{"formula": "amorphous GeSe", "case": "reaction Ge-Ge + NH3 → Ge-NH2 + H-Ge of one molecule with one Ge-Ge bond, at one 2.64 Å bond picked as typical, with the attacked Ge bonded to 2 Se and 1 Ge, and the leaving Ge to 2 Se and 2 Ge at angles of 109°, 111° and 131° to the bond", "xc": "transition-state theory on r²SCAN+rVV10", "remark": "not checked against measurements; a learned potential made the glass; other bonds change too; may be several orders of magnitude too high; no tunnelling or back reaction", "intrinsic rate constant at 25 °C with the molecule in place at the bond (log10 of the value in s⁻¹)": -16.4}
{"formula": "amorphous Hf2Si2O5N2", "case": "reaction Hf-O + H2 → Hf-H + H-O of one molecule with one Hf-O bond, at one 1.96 Å bond picked for a low transition state, with the attacked Hf bonded to 4 O and 2 N, and the leaving O to 1 Si and 1 Hf at an angle of 131° to the bond", "xc": "transition-state theory on r²SCAN+rVV10", "remark": "not checked against measurements; a learned potential made the glass; the search is unsure in glasses with a metal; the attacked bond doesn't fully break; no tunnelling or back reaction", "intrinsic rate constant at 400 °C with the molecule in place at the bond (log10 of the value in s⁻¹)": 7.5, "log10(r/s⁻¹) for the per-bond rate r at 400 °C and an equilibrium gas pressure of 1 bar": -1.4, "intrinsic rate constant at 900 °C with the molecule in place at the bond (log10 of the value in s⁻¹)": 9.5, "log10(r/s⁻¹) for the per-bond rate r at 900 °C and an equilibrium gas pressure of 1 bar": 1.9}
{"formula": "outdiffusion of fluorine at the PtSi(011) surface with Si termination", "case": "axes b < a < c, 1.3 F atoms/nm², from its most stable site up to 2.37 Å deep to that on the surface", "xc": "r²SCAN+rVV10 + harmonic transition-state theory on rescaled rev-vdW-DF2 geometries and vibrations", "remark": "not checked against measurements; the saddle leads to a state with a displaced host atom", "decadic logarithm of the 200 °C rate coefficient in s⁻¹": -2.0, "decadic logarithm of the 300 °C rate coefficient in s⁻¹": 0.6, "decadic logarithm of the 400 °C rate coefficient in s⁻¹": 2.4}
{"formula": "ZrSiO₄ in non-crystalline form", "case": "reaction Zr-O + NH3 → Zr-NH2 + H-O of one molecule with one Zr-O bond, at one 1.98 Å bond picked for a low transition state, with the attacked Zr bonded to 6 O, and the leaving O to 2 Zr at an angle of 103° to the bond", "xc": "transition-state theory on r²SCAN+rVV10", "remark": "not checked against measurements; a learned potential made the glass; other bonds change too; may be several orders of magnitude too high; the search is unsure in glasses with a metal; the attacked bond doesn't fully break; no tunnelling or back reaction", "intrinsic rate constant at 25 °C with the molecule in place at the bond (log10 of the value in s⁻¹)": -6.7, "log10(r/s⁻¹) for the per-bond rate r at 25 °C and an equilibrium gas pressure of 1 bar": -6.7}
{"formula": "inward diffusion of S at the Al-terminated γ-TiAl(110) surface", "case": "indices of the four-atom cell, 1.5 S atoms/nm², from its most stable site up to 2.15 Å deep to that 2.15 to 5 Å deep", "xc": "rev-vdW-DF2 + harmonic transition-state theory", "remark": "not checked against measurements; metastable, as a structure with a displaced host atom lies lower", "decadic logarithm of the 200 °C rate coefficient in s⁻¹": -11.6, "decadic logarithm of the 300 °C rate coefficient in s⁻¹": -7.3, "decadic logarithm of the 400 °C rate coefficient in s⁻¹": -4.3}
{"formula": "amorphous Zr2Al2O7", "case": "reaction Zr-O + NH3 → Zr-NH2 + H-O of one molecule with one Zr-O bond, at one 2.03 Å bond picked for a low transition state and for a low product, with the attacked Zr bonded to 7 O, and the leaving O to 1 Al and 2 Zr at angles of 104° and 129° to the bond", "xc": "transition-state theory on r²SCAN+rVV10", "remark": "not checked against measurements; a learned potential made the glass; other bonds change too; may be several orders of magnitude too high; the search is unsure in glasses with a metal; includes the molecule's move from another atom, where it may react more easily; the attacked bond doesn't fully break; no tunnelling or back reaction", "intrinsic rate constant at 25 °C with the molecule in place at the bond (log10 of the value in s⁻¹)": -8.9}
{"formula": "Si₄O₅N₂ in non-crystalline form", "case": "reaction Si-N + HBr → Si-Br + H-N of one molecule with one Si-N bond, at one 1.75 Å bond picked for a low product, with the attacked Si bonded to 2 O and 2 N, and the leaving N to 3 Si at angles of 88° and 137° to the bond", "xc": "transition-state theory on r²SCAN+rVV10", "remark": "not checked against measurements; a learned potential made the glass; may be several orders of magnitude too high; no tunnelling or back reaction", "intrinsic rate constant at 25 °C with the molecule in place at the bond (log10 of the value in s⁻¹)": -0.9, "log10(r/s⁻¹) for the per-bond rate r at 25 °C and an equilibrium gas pressure of 1 bar": -4.3}
{"formula": "outward diffusion of N at the Mo(100) surface", "case": "the most weakly bound atom of an adsorbed layer of 5.0 N atoms/nm² (4 per cell), with the others left on the surface, from its most stable site up to 2.15 Å deep to that on the surface", "xc": "RPBE + harmonic transition-state theory on rescaled rev-vdW-DF2 geometries and vibrations", "remark": "not checked against measurements", "decadic logarithm of the 200 °C rate coefficient in s⁻¹": 12.2, "decadic logarithm of the 300 °C rate coefficient in s⁻¹": 12.3, "decadic logarithm of the 400 °C rate coefficient in s⁻¹": 12.4}